tetragonal SnRhIrHf in I-4m2, tetragonal, neutral Va_Hf, 32-atom supercell by DFT (PBEsol) (remark: doubtful) => mean density of states in a window of roughly ±0.4 eV centred on EF 0.329 states/eV per atom
Y5InSe4 in I4/m, neutral Y vacancy (next to 1 In and 5 Se), 30-atom cell by r2SCAN+SOC => mean density of states in a window of roughly ±0.4 eV centred on EF 0.295 states/eV per atom
Fe3CoPtNi3 in Fmmm, Cu substituting for Ni (site 1 of 3), 16.7% Cu by MS1 => mean density of states in a window of roughly ±0.4 eV centred on EF 0.622 states/eV per atom, spin polarisation of the electronic states near the Fermi level -50.57 %, maximum spin magnetic moment on a single atom 3.018 μ_B
hexagonal GaAu2Mg in P63/mmc, hexagonal, Al_Ga, site fraction 1/8 by hybrid DFT (HSE06) => mean density of states in a window of roughly ±0.4 eV centred on EF 0.185 states/eV per atom
trigonal MoTiS3Te in P3m1, trigonal by OFR2 => mean density of states in a window of roughly ±0.4 eV centred on EF 0.402 states/eV per atom
tetragonal AlZn5Ag2 in I4/mmm, tetragonal, neutral Ag_Al, 32-atom supercell by DFT (PBEsol) => mean density of states in a window of roughly ±0.4 eV centred on EF 0.274 states/eV per atom
CsCl-type InRh, Si_In, Si doping level: 12.5% by DFT (r2SCAN) => mean density of states in a window of roughly ±0.4 eV centred on EF 0.550 states/eV per atom
cubic GaCo7 in Fm-3m, cubic, neutral Va_Co (next to 12 Co), 32-atom supercell by DFT (PBEsol) => mean density of states in a window of roughly ±0.4 eV centred on EF 1.381 states/eV per atom, spin polarisation of the electronic states near the Fermi level -61.83 %, maximum spin magnetic moment on a single atom 1.622 μ_B
D019 Ir3W in P63/mmc, hexagonal by M06-SX => mean density of states in a window of roughly ±0.4 eV centred on EF 0.397 states/eV per atom
Pd2P in Fm-3m, Zn substituting for Pd, 1 in 16 by DFT (r2SCAN) => mean density of states in a window of roughly ±0.4 eV centred on EF 0.560 states/eV per atom
tetragonal Rh4MgGe6 in I-42m, tetragonal by DFT (r2SCAN) => mean density of states in a window of roughly ±0.4 eV centred on EF 0.205 states/eV per atom
tetragonal BiPb3Pt in P42/mnm, tetragonal by N12 => mean density of states in a window of roughly ±0.4 eV centred on EF 0.447 states/eV per atom
monoclinic Sn3Si3CGe5 in Cm, monoclinic, Bi_Ge (site 1 of 5), site fraction 1/15 by hybrid DFT (HSE06) => mean density of states in a window of roughly ±0.4 eV centred on EF 0.112 states/eV per atom
monoclinic Y3Ca2S6 in C2/m, monoclinic, N_S (site 2 of 2), site fraction 1/18 by r2SCAN+SOC => mean density of states in a window of roughly ±0.4 eV centred on EF 0.193 states/eV per atom
tetragonal AlMoTi2 in P4/mmm, tetragonal, neutral Al_Ti, 32-atom supercell by hybrid DFT (HSE06) => mean density of states in a window of roughly ±0.4 eV centred on EF 0.482 states/eV per atom
TaCo3 in I4/mmm, Ni substituting for Co (site 3 of 3), 1 in 24 by r2SCAN+rVV10 => mean density of states in a window of roughly ±0.4 eV centred on EF 1.042 states/eV per atom
rhombohedral NiFe3Mn3 in R3m, rhombohedral by DFT (r2SCAN) (remark: doubtful: the cell isn't fully relaxed) => mean density of states in a window of roughly ±0.4 eV centred on EF 0.818 states/eV per atom, spin polarisation of the electronic states near the Fermi level -34.03 %, maximum spin magnetic moment on a single atom 3.587 μ_B
rhombohedral NiFe5Mn in R3m, rhombohedral, Co_Fe (site 4 of 5), Co doping level: 20% by r2SCAN+rVV10 => mean density of states in a window of roughly ±0.4 eV centred on EF 0.798 states/eV per atom, spin polarisation of the electronic states near the Fermi level -60.23 %, total spin magnetic moment of the cell 17.21 μ_B, maximum spin magnetic moment on a single atom 3.375 μ_B
tetragonal Pd12Hf3Ca in P4/mmm, tetragonal by DFT (PBEsol) => mean density of states in a window of roughly ±0.4 eV centred on EF 0.329 states/eV per atom
tetragonal Cu5AgP in P4/mmm, tetragonal, neutral Ag_Cu (12-fold site), 28-atom supercell by hybrid DFT (HSE06) => mean density of states in a window of roughly ±0.4 eV centred on EF 0.238 states/eV per atom
PtVSe3Te, I_Se (site 3 of 3) in a sheet, I doping level: 16.7% by SCAN+rVV10 => mean density of states in a window of roughly ±0.4 eV centred on EF 0.266 states/eV per atom, spin polarisation of the electronic states near the Fermi level 23.89 %, total spin magnetic moment of the cell 2.225 μ_B, maximum spin magnetic moment on a single atom 1.411 μ_B
RuCuZn2 in C2/m by r2SCAN+rVV10 => mean density of states in a window of roughly ±0.4 eV centred on EF 0.529 states/eV per atom
trigonal Pt3ZrS2Se6 in P3m1, trigonal, neutral S_Se (site 1 of 6), 36-atom supercell by rev-vdW-DF2 => mean density of states in a window of roughly ±0.4 eV centred on EF 0.202 states/eV per atom
HfTi3Ni3Si5 in Pm, neutral Si-on-Ti antisite (next to 3 Ni, 7 Si and 2 Ti), 24-atom cell by HISS (remark: doubtful: a label or description may not fit the structure that was computed) => mean density of states in a window of roughly ±0.4 eV centred on EF 0.369 states/eV per atom
triclinic Al8AgCuRh2 in P-1, triclinic, neutral O_i, 24-atom supercell by DFT (r2SCAN) => mean density of states in a window of roughly ±0.4 eV centred on EF 0.245 states/eV per atom
WMo3 in P2/m, neutral N interstitial, 32-atom cell by DFT (r2SCAN) => mean density of states in a window of roughly ±0.4 eV centred on EF 0.594 states/eV per atom
Pt5Cu6 in P1 by DFT (PBEsol) => mean density of states in a window of roughly ±0.4 eV centred on EF 0.738 states/eV per atom
triclinic ZnAg2BaF8 in P-1, triclinic by optB88-vdW => mean density of states in a window of roughly ±0.4 eV centred on EF 0.397 states/eV per atom
CaAu2Zn2Ga2 in R-3m, Al substituting for Zn, 1 in 8 by DFT (r2SCAN) => mean density of states in a window of roughly ±0.4 eV centred on EF 0.350 states/eV per atom
rhombohedral AlMg3Ba2 in R-3m, rhombohedral, Sn_Al, site fraction 1/4 by SCAN => mean density of states in a window of roughly ±0.4 eV centred on EF 0.752 states/eV per atom
hexagonal SnAlTi4C2 in P-6m2, hexagonal by rev-vdW-DF2 => mean density of states in a window of roughly ±0.4 eV centred on EF 0.427 states/eV per atom
orthorhombic CuMgO2 in Cmme, orthorhombic, Ag_Cu, site fraction 1/8 by DFT (r2SCAN) => mean density of states in a window of roughly ±0.4 eV centred on EF 0.275 states/eV per atom